Compound	System	Method	Remark	Highest filled level relative to the wurtzite phase's (aligned at the anions) [eV]	Lowest empty level relative to the wurtzite phase's (aligned at the anions) [eV]
Sr/Zr co-doped zinc-blende AlN (12.5% Sr and 12.5% Zr, as fractions of cation sites)	stress-free, one quasi-random Al36Sr6Zr6N48 cell	HSE06 on r²SCAN+rVV10 geometries	not checked against measurements	-0.37	-0.03
rock salt AlN with P on 4.17% of the anion sites	stress-free, Al48P2N46 cell	HSE06 on r²SCAN+rVV10 geometries	not checked against measurements	1.15	0.18